Computed values

With r²SCAN, we obtain for an Al vacancy near the interface of pseudomorphic Al0.25Ga0.75N on GaN(0001) (6.1 Å into the Al0.25Ga0.75N from interface 2, the N face, (000-1), of GaN against Al0.25Ga0.75N, at a site bonded to 4 N) (remark: one site in one model; one charge is only metastable; the defect moves or rebonds away from this site; a broken-symmetry spin state; the same calculation in HSE06 missed its lab check) a transition level above valence band of GaN (+2/+1) of -0.01 eV.
Calculations on InGaZnO4 (R3m) doped with lead to 7.7×10²⁰ atoms/cm³ (6.25% of the zinc sites) (non-SOC calculation, crystal with distinct Ga and Zn layers, ordered array of charge-neutral dopants, local symmetry Cs, undoped lattice constants from r2SCAN) with TASK on r2SCAN geometries (remark: not checked against measurements; one dopant per cell can't show mixed charge states) yield a number of free carriers per dopant in the host's bands of 0.00.
Calculations on single-layer In2S3 with an α-In2Se3-type structure (at +2% biaxial strain, in a form with sixfold metals and the middle anion off-centre, on the polar form's lattice) with r2SCAN+rVV10 (remark: not checked against measurements) yield an energy relative to the polar form of 29.81 meV per 5-atom cell.
Calculations on a single Pd adatom at an A step (with a square microfacet) of Ir(111) with r2SCAN+rVV10 (remark: this method missed its lab check on metal adatoms) yield an adsorption energy at the step's foot, from the free atom (negative if bound) of -5.018 eV.
With PBEsol, we obtain for Ag at the coincidence interface of Ru(0001) with Ti(0001) (one solute atom per 1.01 nm², matched at 16:13 surface cells, rotated by 13.9°, Ti strained by 2.2% and 2.2%) (remark: the same calculation in r2SCAN missed its lab check; an idealized interface, with no sites tried inside the Ti; a lower structure may exist; the conductor would break within itself first) a Rice-Wang change in the work of separation per solute atom (negative if embrittling) (solute on the Ru fracture surface) of -0.98 eV.
With rev-vdW-DF2//r2SCAN+rVV10, we obtain for a neutral Be atom on In's site in clean InSb (110) (slab model with a 1.80 nm² lateral cell) (remark: r2SCAN+rVV10 missed its lab check) a segregation energy from the sixth atomic layer to the top atomic layer (negative if favourable) of 0.45 eV, a segregation energy from the sixth atomic layer to the second atomic layer (negative if favourable) of 0.15 eV, a segregation energy from the sixth atomic layer to the third atomic layer (negative if favourable) of 0.00 eV and a segregation energy from the sixth atomic layer to the fourth atomic layer (negative if favourable) of 0.00 eV.
With r²SCAN, we obtain for B on Ge's site next to interstitial O in zinc-blende SiGe (F-43m) (an ordered alloy, charge -1, Cs symmetry, local vibrational mode: the 7th highest of 11, mostly of atoms other than the defect's O and B) a share of the mode's kinetic energy (on a Si 1.59 Å from the defect's O) of 0.46, a share of the mode's kinetic energy (on a nearby Si, the higher in share of 2 such) of 0.09, a share of the mode's kinetic energy (on a nearby Ge, the higher in share of 2 such) of 0.06, a share of the mode's kinetic energy (on a nearby Si, the lower in share of 2 such) of 0.03 and a share of the mode's kinetic energy (on a nearby Ge, the lower in share of 2 such) of 0.03.
With ωB97M-V//r2SCAN+rVV10, we obtain for the reaction SiH4(g) + NH2* → NH(SiH3)* + H2(g) (exchange with a surface group; the two bonds swap partners) at a surface Al atom on otherwise adsorbate-free AlN(10-10) surface (neighbouring N atom carrying H, lateral cell area 1.23 nm²) (remark: not checked against measurements; other bonds change too) an activation barrier (from the adsorbed state) of 1.72 eV, a transition-state energy (relative to the separated reactants) of 1.11 eV and a reverse barrier (from the adsorbed products) of 2.22 eV.
With r²SCAN, we obtain for a free-standing 1.24 nm diameter [0001] nanowire of Pd2Si (P-62m) (30 atoms per repeat, as Pd20Si10, 300 K, current along the wire) (remark: not checked against measurements) a ballistic conductance of 4.90 G₀, a ballistic conductance per cross-sectional area of 0.314 ×10¹⁵ S/m², a ratio to the bulk's ballistic conductance per area of 0.669 and a ratio to the bulk's conductivity (at the same constant relaxation time) of 0.392.
Calculations on the aqueous cleavage of the Si-N bond of Si(OSiH3)2(NH2)-NHSiH3 (a cluster model of silicon oxynitride) by OH⁻ with N(CH3)4⁺ (3 further explicit waters, etchant at 1 mol/L, its parts already together, associative path) with LC-ωPBE-D3(BJ)/SMD//B3LYP-D4 (remark: this method missed its lab check; the change with temperature is unreliable; probably overstates the barrier, as another protonated group would leave first; ωB97M-V's Si-N barriers are far below those from measured etch rates) yield a log10 of the Eyring rate per bond in s⁻¹ (80 °C, 1 mol/L of preassociated etchant) of 4.2.
With r2SCAN ΔSCF, we obtain for an O atom (of a hydroxyl; neighbours In at 2.18 Å (which has 5 O), In at 2.26 Å (6 O), In at 2.26 Å (6 O); H at 1.032 Å; 1.03 Å from the defect) at interstitial H (charge +1; as a hydroxyl; nearest metals In at 2.4 Å, Zn at 2.5 Å, In at 2.6 Å, In at 2.7 Å and In at 3.0 Å) in a-In–Ga–Zn–O with cation ratio In:Ga:Zn = 5:1:6 (remark: a learned potential made the glass; without the cell's charged background, about 0.2 eV higher per unit of positive charge) a core-level O 1s binding-energy shift (relative to its element's mean in the defect-free film) of 0.79 eV.
With HISS, we obtain for Si-site C next to a F interstitial defect in alpha-quartz silica (total spin moment of 0 μB in the +1 charge state and 1 μB in the 0 charge state) (remark: the same atoms are lower as another defect; a lower electronic state was found; it has rearranged away from the named sites; such barriers missed their lab check, and real ones can be far lower) a Marcus capture barrier (electron capture at charge +1) of 0.02 eV and a Marcus capture barrier (hole capture at charge 0) of 0.06 eV.
Calculations on the reaction Ni(PF3)4* → Ni(PF3)3* + PF3* on Al/Ni-terminated NiAl(110) precovered with 21.9 Ni per nm² (1.64 nm² cell) with harmonic transition-state theory on RPBE//rev-vdW-DF2 (remark: the program warned about an electronic state; only an estimate, as no saddle converged; may be too fast, as any rise to the separated fragments isn't counted; further bonds break past the saddle) yield a log10 of the reaction probability per collision from the gas (300 °C) of -21.4.
Calculations on the surface step acac* → CH3C(O)CHC(CH2)O* + H* on the Al-terminated Ni2Al3(10-11) surface (acac: acetylacetonate) with harmonic transition-state theory on rev-vdW-DF2 (remark: this method missed its lab check on barriers) yield a log10 of the forward rate constant in s⁻¹ (200 °C) of 5.5, a log10 of the forward rate constant in s⁻¹ (300 °C) of 6.7, a log10 of the forward rate constant in s⁻¹ (400 °C) of 7.6 and a log10 of the backward rate constant in s⁻¹ (300 °C, per site at unit coverages) of 0.3.
With r2SCAN on r2SCAN+rVV10 geometries, we obtain for an F atom (bonded to N; one of 3 alike) of intact adsorbed NF3 on clean monoclinic HfO2(-111) surface (coverage = 0.76/nm2) (remark: at best metastable, as a reacted form is lower; less sure, as electrons probably drifted into a level that the hole pulls down) a Bader charge of F (with the core hole, counting its charge) of 0.21 e and an adsorbate's gain of Bader electrons with the core hole (which overstates the charge transfer) of 0.32.
Calculations on a Zn atom (bonded to 4 O; 3.61 Å from the defect) (the lower in coupling of 2 such) at an O vacancy holding two H (charge +2; as one H on metal and a hydroxyl; the missing O was bonded to 3 In and 1 Zn; nearest metals In at 2.1 Å, In at 2.2 Å, Zn at 2.7 Å, In at 2.7 Å and Zn at 2.9 Å) in a-In–Ga–Zn–O with cation ratio In:Ga:Zn = 3:1:1 with LAK on r2SCAN geometries (remark: such values missed their lab check; a learned potential made the glass) yield a quadrupole coupling C_Q of ⁶⁷Zn of -32.5 MHz.
With r2SCAN molecular dynamics, we obtain for one impact of a neutral 5 eV Cl atom on bare Mo(110) surface (normal incidence, impact parameters 0.87 Å to top-layer Mo and 0.84 Å to Mo at depth 2.1 Å, slab at 0 K, depth measured from the topmost host atom, positive inward) (remark: one trajectory, not a mean) a gain in potential energy (at 1.3 fs) of -2.11 eV, a gain in potential energy (at 11.1 fs) of -3.18 eV, a gain in potential energy (at 20.4 fs) of -3.83 eV, a gain in potential energy (at 32.3 fs) of 1.51 eV, a gain in potential energy (at 46.8 fs) of -3.02 eV and a gain in potential energy (at 59.9 fs) of -1.84 eV.
Calculations on vacancy-assisted Ge migration in Ni2Si (dinickel silicide) (Pnma, No. 62) (substitutional on the Ni site, paired with a Ni vacancy, b < a < c setting) with PBEsol on r2SCAN geometries (remark: not checked against measurements; activation energies built on it missed their lab check) yield a migration barrier (along [010]) of 1.19 eV, a upper bound on the migration barrier (in all three dimensions) of 1.37 eV and a top of the highest hop in which the guest moves (above the lowest guest-vacancy pair) of 1.19 eV.
With HSE06 on r2SCAN+rVV10 geometries, we obtain for F-substituted 2H-WSe2 (P63/mmc, 6.25% of the Se sublattice, 2.0×10²¹ dopants/cm³) (3D bulk layered phase, charge-neutral ordered dopants, undoped r2SCAN+rVV10 cell, dopant site with only a mirror plane (m), no spin-orbit) (remark: not checked against measurements; another form is close in energy, and other methods may prefer it) a magnetic moment per dopant of 1 μB, a magnetic moment on F of 0.04 μB and a magnetic moment on F's neighbors of 0.84 μB.
With HSE06, we obtain for a substitutional Se dopant next to a substitutional Se dopant in silicon-I (charge-state-specific ground-state geometry) a change in formation energy at a hydrostatic volume change of -1.5% (charge +1, Fermi level at the valence band top) of 95 meV, a change in formation energy at a hydrostatic volume change of +1.5% (charge +1, Fermi level at the valence band top) of -95 meV, a change in formation energy at -2% biaxial strain in the (001) plane in the most favourable orientation (charge +1, Fermi level at the valence band top) of 186 meV, a change in formation energy at +2% biaxial strain in the (001) plane in the most favourable orientation (charge +1, Fermi level at the valence band top) of -65 meV, a change in formation energy at -1% strain under uniaxial stress along [110] in the most favourable orientation (charge +1, Fermi level at the valence band top) of 63 meV and a change in formation energy at +1% strain under uniaxial stress along [110] in the most favourable orientation (charge +1, Fermi level at the valence band top) of -40 meV.
With HSE06 on r2SCAN geometries, we obtain for an In atom (bonded to 6 O at 2.11 to 2.29 Å) in amorphous In-Zn-O with In:Zn = 5:1 (defect-free, melt-quenched sample 6) (remark: such values missed their lab check, which had only other elements; a learned potential made the glass) a quadrupole coupling C_Q of ¹¹⁵In of -201 MHz.
Calculations on GaAs (gallium arsenide) (F-43m, No. 216) (pure shear stress on the (111) plane in the [1-10] direction) with PBEsol (remark: not checked against measurements) yield an engineering shear strain at the peak stress of 28 %.
Calculations on H diffusion along the coincidence interface of Mo(110) with Ta-terminated WC-type TaN(0001) (matched at 15:14 surface cells, rotated by 0.4°, TaN strained by 1.4% and -0.7%) with PBEsol (remark: the same calculation in r2SCAN missed its lab check; an idealized interface) yield a migration barrier of the interstitial H (along [-111]) of 0.76 eV and a migration barrier of the interstitial H (along [1-12]) of 0.76 eV.
With LAK with a full core hole on r2SCAN geometries, we obtain for an O atom (neighbours Ga at 1.88 Å (which has 4 O), Ga at 1.88 Å (4 O), Ga at 2.03 Å (5 O); 3.34 Å from the defect) at an O vacancy (charge 0; the missing O was bonded to 2 Ga and 2 Zn; nearest metals Zn at 2.1 Å, Ga at 2.2 Å, Ga at 2.2 Å, Zn at 2.3 Å and Ga at 3.5 Å) in amorphous Ga-Zn oxide (Ga:Zn = 2:1) (1 eV broadening, energy scale calibrated to ZnO's measured peak) (remark: not checked against measurements; a learned potential made the glass) a peak cross-section of the O K-edge absorption (1st of 2 peaks) of 1.24 Mb and a peak cross-section of the O K-edge absorption (2nd of 2 peaks) of 0.84 Mb.